Computed values

Formula	Space group	Case	Method	Remark	Result
zinc-blende SiGe	-	Cu at the Si position, an ordered alloy, net spin 1 μB at charge 0 and 0 μB at charge -1	r²SCAN	the spin is unsure; such energies were too low in their lab check	vertical emission energy if radiative (electron capture at charge 0) 0.51 eV; vertical photoionization energy (electron release from charge -1) 0.58 eV; vertical emission energy if radiative (hole capture at charge -1) 0.19 eV; vertical photoionization energy (hole release from charge 0) 0.26 eV
adsorbate-free Ir(111)	-	band of the bend of CH bonded to two C and Ir (mixed with the C-C stretch of CH bonded to two C and Ir; skeletal bend at CH bonded to two C and Ir; the 5th highest in wavenumber of 6 such; one mode per cell) at the reacting site after the step Pt(MeCp)Me3 → Pt(MeCp)Me2* + Me*, 1.0 nm² cell	rev-vdW-DF2	not checked against measurements; other bonds also changed, which the equation doesn't show; the product may have lower forms	infrared intensity (per cell, field normal to the surface) 0.6 km/mol
Al3GaP4	P-43m	Co at an interstitial site, an ordered alloy	r2SCAN with HSE06 band edges	a lower state may be missing; such peaks were too low in GaN	emission peak if radiative (hole capture at charge 0) 1.36 eV
amorphous Ga-Zn-O with Ga:Zn = 1:5	-	O atom (bonded to 4 Zn; 3.98 Å from the defect) at interstitial H (charge -1; as a hydroxyl; nearest metals Zn at 2.4 Å, Zn at 2.5 Å, Zn at 2.5 Å, Zn at 2.8 Å and Zn at 3.1 Å)	r²SCAN	such values missed their lab check; a learned potential made the glass; it may ionize in a larger cell; metals trap two of the electrons, and in HSE06 such forms are almost never as stable as charge +1	quadrupole coupling C_Q of ¹⁷O 1.52 MHz; field-gradient asymmetry η 0.85
the aqueous cleavage of the Si-Ge bond of Si(OH)3-Ge(SiH3)3 (a cluster model of SiGe) by F⁻	-	3 further explicit waters, etchant at 1 mol/L, associative path	ωB97M-V/SMD//B3LYP-D4	this method missed its lab check	Gibbs energy of the product complex relative to the separated reactants (25 °C) -54.3 kJ/mol
the second intermediate in the aqueous oxidation of the Ge-Ge bond of Ge(OH)2-Ge on an edge of a ten-atom cage cut from germanium and capped with H, as on a (100) face (a cluster model of germanium) by peracetic acid	-	3 further explicit waters, etchant at 1 mol/L, multistep oxidation; at this point: adduct	ωB97M-V/SMD//B3LYP-D4	-	Ge-Ge Wiberg bond order (bond to the leaving group) 0.92; intrinsic atomic orbital charge on the central Ge 0.88 e; intrinsic atomic orbital charge on the leaving Ge 0.03 e
Mn at the coincidence interface of Mo(110) with TiN(001)	-	one solute atom per 0.84 nm², matched at 12:10 surface cells, rotated by 26.2°, TiN strained by -1.9% and -4.1%	RPBE	the same calculation in r2SCAN missed its lab check; an idealized interface, with no sites tried inside the TiN; the fracture surfaces are metastable	Rice-Wang change in the work of separation per solute atom (negative if embrittling) (solute on the Mo fracture surface) -0.39 eV
Si dangling bond (backed by three C) with Sb in place of the Si near the interface of nitrided SiO2 on the polar faces of 4H-SiC	-	0.7 Å into the 4H-SiC from interface 1, the Si face, (0001), of 4H-SiC against nitrided SiO2	HISS	one site in one model; the same calculation in HSE06 missed its lab check	transition level above valence band of 4H-SiC (+1/0) 0.29 eV
two-dimensional ZrOF2 monolayer with the NbOI2-type lattice	-	relaxed from a polar start	r2SCAN+rVV10	this method missed its lab check; it has no polar well; another form is lower than the polar one	polar displacement of the metals along the metal-oxygen chain axis -0.001 Å
gaseous ZrF4(PH3)	-	name: tetrafluoro(phosphine)zirconium	G0W0@ωB97X-D3(BJ)//ωB97X-D3(BJ)	not checked against measurements	binding energy of occupied level 1 (counted from the highest, with levels of like energy grouped) 11.8 eV; binding energy of occupied level 2 (counted from the highest, with levels of like energy grouped) 14.5 eV; binding energy of occupied level 3 (counted from the highest, with levels of like energy grouped) 14.7 eV; binding energy of occupied level 4 (counted from the highest, with levels of like energy grouped) 15.1 eV; binding energy of occupied level 5 (counted from the highest, with levels of like energy grouped) 15.3 eV; binding energy of occupied level 6 (counted from the highest, with levels of like energy grouped) 15.6 eV
wurtzite gallium nitride	-	Fe at the Ga position paired with F at an interstitial site, in its lowest form at each charge	r²SCAN	not checked against measurements	lowest principal value of the elastic dipole (positive if it expands the crystal) (charge -1, Fermi level at the valence band top) 10.2 eV; middle principal value of the elastic dipole (positive if it expands the crystal) (charge -1, Fermi level at the valence band top) 10.6 eV; highest principal value of the elastic dipole (positive if it expands the crystal) (charge -1, Fermi level at the valence band top) 13.2 eV
[Co(C2H4NO2)3]⁻ in aqueous solution	-	octahedral, quartet, ligand bound by 3 amine N and 3 carboxyl O; ligand, in any protonation state: glycinate	B3LYP-D4/C-PCM with 12 explicit outer waters	-	mean bond length from Co to the ligand's carboxyl O 2.134 Å; mean bond length from Co to the ligand's amine N 2.157 Å; number of hydrogen bonds donated to the outer waters 3; number of hydrogen bonds accepted from the outer waters 9
bare monoclinic HfO2(001)	-	ordered monolayer of the carboxylic acid C13H23F3O2 (R-COOH → RCOO* + H*, R = 12,12,12-trifluorododecyl, H* on a surface anion)	r2SCAN+rVV10 on rev-vdW-DF2 geometries	not checked against measurements; the surface may rebuild to a lower form; a small difference, which magnifies errors; at one density or more, includes a rearrangement of the surface	reaction energy per added molecule (on going from 2.53 to 3.79 per nm², negative if favourable) -3.5 eV
exit-channel complex of the gas-phase silylation Ta(N(CH3)2)5 + Si2H6 ⟶ Ta(N(CH3)2)4(SiH3) + SiH3N(CH3)2	-	singlet	ωB97X-D3(BJ)	-	entropy at 298 K and 1 bar relative to the separated reactants -149.4 J/(mol K); total Hirshfeld charge on the first reactant's atoms 0.11 e
reaction Pt(CH3)3(Cp)* → Pt(CH3)3* + (Cp)* on Si-terminated PtSi(011) (axes b < a < c) precovered with 5.7 I per nm²	-	1.58 nm² cell	RPBE//rev-vdW-DF2	the surface itself rearranges; the layer rearranges into a higher form than its reference, and a lower one may exist; the clean surface's value is doubtful; it binds differently on the clean surface	energy of the transition state less that on the clean surface, both relative to the gas 1.67 eV
free sheet of graphene	-	one impact of a neutral 5 eV Cl atom, incident along the normal, on a line that passes 1.10 Å from C at the top and 1.11 Å from C at the top, slab at 0 K, depths below the host's highest atom, negative above it	r2SCAN molecular dynamics	one trajectory, not a mean	kinetic energy of the projectile (at 1.3 fs) 6.13 eV; kinetic energy of the projectile (at 12.2 fs) 6.03 eV; kinetic energy of the projectile (at 24.9 fs) 4.03 eV; kinetic energy of the projectile (at 36.4 fs) 0.76 eV; kinetic energy of the projectile (at 54.5 fs) 0.67 eV; kinetic energy of the projectile (at 80.5 fs) 1.37 eV
interstitial O near the interface of ZrO2/SiO2 on Si(001)	-	1.5 Å into the amorphous SiO2 from interface 3, the second interface of SiO2 with ZrO2, bonded to 1 O + 1 Si at charge 0, bonded to 2 Si at charge -2	HSE06	one site in one model; one charge is only metastable; not converged with the cell's size; this method missed its lab check; includes rebonding	mass-weighted displacement ΔQ between the charge states (-1/-2) 14.5 amu^½ Å
Pca2₁ Hf0.5Zr0.5O2 with 6.25% Ca on cation sites, compensated by vacancies on 3.12% of O sites	-	clamped to the polar phase's (001) plane at +2% biaxial strain, in its own lowest orientation, one quasi-random Hf15Zr15Ca2O62 cell	r2SCAN+rVV10	not checked against measurements	shortest edge of the pseudocubic cell 4.994 Å; middle edge of the pseudocubic cell 5.146 Å; longest edge of the pseudocubic cell 5.362 Å
amorphous Ga-Zn-O with Ga:Zn = 2:1	-	O atom (bonded to 3 Ga; 2.47 Å from the defect) at an O vacancy holding one H (charge +1; as H on metal; the missing O was bonded to 3 Ga; nearest metals Ga at 1.6 Å, Ga at 2.2 Å, Ga at 2.7 Å, Zn at 3.2 Å and Ga at 3.5 Å)	r²SCAN	such values missed their lab check; a learned potential made the glass	quadrupole coupling C_Q of ¹⁷O 5.24 MHz; field-gradient asymmetry η 0.46
H_O in a-InGeO (In:Ge = 5:1)	-	-	HISS	a learned potential made the glass; not checked against measurements; in r2SCAN it would probably ionise first at some sites	standard deviation over sites of the lowest single-hop barrier (charge +1, H moves among the metals) 0.75 eV; standard deviation over sites of the lowest single-hop barrier (charge +1, from H on metal to a hydroxyl) 0.45 eV
titanium silicon carbide	P6_3/mmc	Ta interstitial migration	r²SCAN	-	Bader charge of Ta (at the transition state) -0.11 e; magnetic moment of Ta (at the transition state) 0 μB; relaxation volume (at the transition state) 17.2 Å³; shortest Ta-Si distance (at the transition state) 2.59 Å; shortest Ta-Ti distance (at the transition state) 2.59 Å
single Co adatom on Co(0001) with 25% of the surface-layer atoms replaced by Pt	-	-	transition-state theory on RPBE	not checked against measurements; the added element's arrangement is assumed	rate per path of hopping in the easiest direction (25 °C) 21000 s⁻¹; rate per path of hopping in the easiest direction (100 °C) 880000 s⁻¹; rate per path of hopping in the easiest direction (250 °C) 6.1e+07 s⁻¹; rate per path of hopping in the easiest direction (400 °C) 6.3e+08 s⁻¹
amorphous indium gallium zinc oxide with an atomic ratio of In:Ga:Zn = 2:1:2	-	random atom, defect-free	LAK ΔSCF on r2SCAN geometries	not checked against measurements; a learned potential made the glass	core-level Ga 2p binding-energy shift (relative to its element's mean in the defect-free film, mean over 14 sites) -0.05 eV; core-level Ga 2p binding-energy shift (relative to its element's mean in the defect-free film, lowest of 14 sites) -0.37 eV; core-level Ga 2p binding-energy shift (relative to its element's mean in the defect-free film, highest of 14 sites) 0.29 eV; scatter (1σ) of the core-level Ga 2p binding-energy shift (over 14 sites) 0.18 eV; core-level Ga 2p binding-energy shift (relative to its element's mean in the defect-free film, mean over the 10 sites where it's bonded to 4 O) -0.02 eV; core-level Ga 2p binding-energy shift (relative to its element's mean in the defect-free film, mean over the 4 sites where it's bonded to 5 O) -0.12 eV
In_Hf near the a-HfO2/a-InGaZn4O7 interface	-	1.1 Å into the amorphous HfO2 from interface 2, at a site bonded to 6 O, Fermi level at the VBM of amorphous InGaZn4O7, against tetragonal In and hcp Hf	HSE06	one site in one model; a hybrid's energy for a metal is a doubtful reference; not checked against measurements	formation energy (charge +1) 6.02 eV; formation energy (charge 0) 7.71 eV
β-Ga2O3	C2/m	Li on Ga's site next to N on O's site, charge +1, spin 1, on the Ga site with 4 O at a mean 1.84 Å and the O site with 3 Ga at a mean 1.91 Å, about C1 symmetry, nucleus: Ga with 4 O at 1.83 to 1.85 Å, 3.99 Å from the atom with the most spin	DD-PBE0 on HSE06 geometries	-	quadrupole coupling eQVzz/h of ⁶⁹Ga 16.8 MHz; net spin on the atom (in its Voronoi cell) 0.002 electrons
amorphous Ta3N5	-	one N2 molecule, at one cell's lowest site, centred 2.24 Å from the nearest atom of the undisturbed glass, closest contact N to Ta 2.20 Å	r2SCAN+rVV10	not checked against measurements; a learned potential made the glass; bonds of the glass change; for the intact gas, which may also react with the glass	solution energy (from the free gas, negative if bound) 1.39 eV; zero-point correction to the solution energy 0.08 eV
monoclinic zirconia	-	C at the O position paired with Ga at the Zr position, charge +3, on the O site with 3 Zr at 2.05 to 2.16 Å, atom: C with 2 O at 1.28 Å and 1 Ga at 1.92 Å, part of the defect	r2SCAN ΔSCF	such values missed their lab check	initial-state part of the C 1s shift (relative to interstitial C at charge +4) -2.79 eV
V_N–2F complex near the interface of Si3N4 on the polar GaN faces	-	1.4 Å into the amorphous Si3N4 from interface 2, the N face, (000-1), of GaN against Si3N4	HSE06	one site in one model; not checked against measurements	passivation reaction energy (negative if exothermic) exchanging atoms with F2 molecules (Fermi level at mid-gap of GaN) -7.57 eV; passivation reaction energy (negative if exothermic) from 2 HF, releasing H2 (Fermi level at mid-gap of GaN) -1.76 eV
the gas-phase dissociative electron attachment e⁻ + Sn(OH)(iPr-amd) → Sn(iPr-amd)⁻ + OH	-	iPr-amd: N,N'-diisopropylacetamidinato	PBE0-D3(BJ)//ωB97X-D3(BJ)	not checked against measurements	thermochemical threshold energy at 0 K 3.64 eV
Si–Ge bond cleavage in Si(GeH3)(OH)2-GeH3 (a cluster model of SiGe) by F⁻ in aqueous solution	-	4 further explicit waters, etchant at 1 mol/L, associative path	PBE0-D3(BJ)/SMD//B3LYP-D4	this method missed its lab check	Gibbs energy of the product complex relative to the separated reactants (25 °C) -58.1 kJ/mol
hexafluoroacetylacetone (enol) adsorbed on fluorinated bixbyite In2O3(111), with 3.4 bridging F per nm²	-	coverage 0.56 per nm², intact	RPBE-D3//r2SCAN+rVV10	not checked against measurements; at best metastable, as a reacted form is lower in r2SCAN+rVV10; a bond of the surface opens	adsorption energy (negative if bound) -0.48 eV
cubic indium arsenide	F-43m	Cu at an interstitial site, charge +1	r2SCAN + T-matrix	not checked against measurements; the defect's scattering is probably a little low; a charged defect's resonance can depend on the cell's size; the host's gap nearly or wholly closes in this functional	lowest resonant phonon-scattering frequency (sharp or broad, from the scattering phase shifts) 1.3 THz